Calculated properties

PBEsol on rescaled r2SCAN geometries predicts that decohesion at a (111) layer of lead atoms substituting for aluminum in Al (Fm-3m) (3.63 Pb per nm² or 1 per 4 primitive cells of the plane, neutral cell, cut between atomic planes 2.30 Å apart) (remark: not checked against measurements) has a change in the rigid work of separation per Pb atom (from the pure crystal's) of -0.86 eV, a peak traction (in rigid separation, estimated at r2SCAN's peak opening) of 8.66 GPa and a relative change in the peak traction (from the pure crystal's, estimated at r2SCAN's peak opening) of -28.7 %.